Calculated properties

B1 lutetium monosulfide
functional: DFT (PBEsol)
electron mean free path at 300 K: 4.494 nm